Computed values

HfZrS4 (Cm)
functional: DFT-PBEsol
remark: doubtful: it includes the strain energy of another functional's geometry
energy of mixing from ZrS2 and HfS2 in the P63mc structure: -0.042 meV/atom